Simulation summary

With r²SCAN+rVV10//rev-vdW-DF2, we obtain for the reaction Cu(P(CH3)3)(Cp)* → Cu(Cp)* + P(CH3)3* on Al/Cu-terminated η2-CuAl(001) (axes b < c < a) (remark: this method puts whole depositions too far uphill) a ΔE_rxn (species adsorbed separately) of -0.66 eV.